Within rev-vdW-DF2, AlH2(N(CH3)3)(ads) → AlH(N(CH3)3)(ads) + H(ads) on Al3Ta(110) (Al-terminated) (remark: this method puts whole depositions too far uphill) is found to have a Δ_rE for separately adsorbed species of 0.62 eV.
The reaction N-H* + hexyne → N-(hexyne·H)* (hexyne = 3-hexyne) on AlN(0001) with 75% of the surface Al atoms bearing NH2 and 25% bearing NH3 (surface cell area 1.00 nm²) was studied in rev-vdW-DF2//r2SCAN+rVV10 (remark: not checked against measurements; the polar slab has an unscreened field), where its ΔE_rxn (separated reactants → adsorbed products, surface annealed) equals -0.32 eV.
SiH3SiHSiH3(a) → SiH3SiH(a) + SiH3(a) at the Si-terminated MoSi2(112) surface, tetragonal polymorph was studied in rev-vdW-DF2 (remark: not checked against measurements), where its Δ_rE for separately adsorbed species equals -0.49 eV.
the surface reaction Mo(NH2)F3(ads) → Mo(NH2)F2(ads) + F(ads) on the Mo/N-terminated (001) plane of β-Mo2N was studied in rev-vdW-DF2 (remark: this method puts whole depositions too far uphill), where its Δ_rE for separately adsorbed species equals 0.37 eV.
the reaction CH3N(CH3)CH2CHCH2* → N(CH3)2* + CH2CHCH2* on Al-terminated θ-CuAl2(001) was studied in rev-vdW-DF2 (remark: not checked against measurements), where its Δ_rE for separately adsorbed species equals -0.50 eV.
Within optB88-vdW//r2SCAN+rVV10, the reaction O-H* + Ru(EtCp)2 → O-Ru(EtCp)* + EtCpH (Ru(EtCp)2 = bis(ethylcyclopentadienyl)ruthenium) at a full inhibitor layer of ethanol (bound by EtOH + OH* → C2H5O* + H2O; 5.4 per nm²), less one molecule per cell, on a-Al2O3 with an OH site density of 7.2 sites/nm² (surface cell area 1.11 nm²) (remark: not checked against measurements; one patch of a glass that a learned potential made; the slab has a lower form) is found to have a reaction energy to the adsorbed products, relative to the separated reactants of 1.24 eV and a ΔE_r for non-interacting reactants going to non-interacting products of 1.83 eV.
Within ωB97M-V//r2SCAN+rVV10 with a CCSD(T) cluster correction, the reaction SiHSiH3(g) + H* → SiH2(SiH3)* (insertion in a surface bond) at a surface Ge atom next to Ge on Si(001) surface with a 2×1 surface unit cell and H termination (2.36 nm² supercell) (remark: not checked against measurements; a structure isn't fully relaxed) is found to have a reaction energy relative to the separated reactants of -3.00 eV.
cleavage of oxygen from surface-bound HCO, with CH and O both staying adsorbed, on Mo3Si(110) terminated by silicon was studied in r2SCAN+rVV10//rev-vdW-DF2 (remark: not checked against measurements), where its Δ_rE for separately adsorbed species equals -0.93 eV.
the reaction MoH2(EtCp)* → MoH(EtCp)* + H* on Mo(110) was studied in r2SCAN+rVV10//rev-vdW-DF2 (remark: this method puts whole depositions too far uphill), where its Δ_rE for separately adsorbed species equals -0.13 eV.
The reaction Zr-O + H2O → Zr-OH + H-O of one molecule with one Zr-O bond in amorphous ZrSiO4 (mean over 3 typical bonds) was studied in rev-vdW-DF2 on r2SCAN+rVV10 geometries (remark: the same calculation in r2SCAN+rVV10 missed its lab check on reaction energies; a learned potential made the glass; the search is unsure in glasses with a metal; at some sites the attacked bond doesn't fully break; at some sites it includes a lasting rearrangement of the glass), where its reaction energy ΔE referenced to the isolated molecule and the bare glass, negative if favorable equals 0.69 eV.
The reaction Si-N + H2O → Si-OH + H-N of one molecule with one Si-N bond in amorphous SiBCN with 8 at.% H (Si28B24N54C8H10 model) (local geometry of one bond selected for a low transition state: length 1.84 Å, Si–N–Si angles involving it 108° and 129°, 4 N nearest neighbours at the attacked Si, 3 Si at the leaving N) was studied in PBE0-D3(BJ) on r2SCAN+rVV10 geometries (remark: the same calculation in r2SCAN+rVV10 missed its lab check on reaction energies; the glass is a bond-switching model; this glass's gap and easiest reactions may be those of defects), where its reaction energy ΔE referenced to the isolated molecule and the bare glass, negative if favorable equals -2.14 eV.
Within optB88-vdW//rev-vdW-DF2, the reaction Al(C2H5)3Cl* + Rh(PF3)2* → Al(C2H5)2Cl* + Rh(C2H5)(PF3)2* on the Al/Rh-terminated RhAl(110) surface (remark: this method puts whole depositions too far uphill) is found to have a Δ_rE for separately adsorbed species of -0.27 eV.
Within HSE06-D3(BJ)//r2SCAN+rVV10, the reaction Cl* + H* → HCl(g) (recombinative desorption) at the two atoms of one dimer (Si-Cl and Si-H) on otherwise clean Si(001)-2×1 under −1.5% in-plane strain (2.29 nm² supercell) (remark: not checked against measurements) is found to have a reaction energy including product desorption of 2.82 eV.
Within optB88-vdW//r2SCAN+rVV10, the reaction O-H* + Ru(EtCp)2 → O-Ru(EtCp)* + EtCpH (Ru(EtCp)2 = bis(ethylcyclopentadienyl)ruthenium) at a full inhibitor layer of trimethoxy(propyl)silane (bound by Si(nPr)(OMe)3 + H* → SiC5H13O2* + CH4O; 2.0 per nm²) on amorphous WO3 with 4.1 OH per nm² (a model of tungsten's native oxide) (1.46 nm² cell) (remark: not checked against measurements; a surface atom is drawn up, over an unknown barrier; one patch of a glass that a learned potential made) is found to have a reaction energy to the adsorbed products, relative to the separated reactants of 1.84 eV and a ΔE_r for non-interacting reactants going to non-interacting products of 2.00 eV.
Within optB88-vdW//rev-vdW-DF2, the conversion of one adsorbed C2H2 to 2 adsorbed CH species on the rhodium (111) surface precovered by CHC at an areal density of 3.0 per nm² (supercell area of 1.01 nm²) (remark: not checked against measurements) is found to have a Δ_rE for separately adsorbed species of -0.45 eV.
Within optB88-vdW//rev-vdW-DF2, splitting of CH2CHCHCHCHCHCC* into co-products CHCHCHCC* and CH2CHCH* on the (111) face of copper (remark: not checked against measurements) is found to have a Δ_rE for separately adsorbed species of 1.54 eV.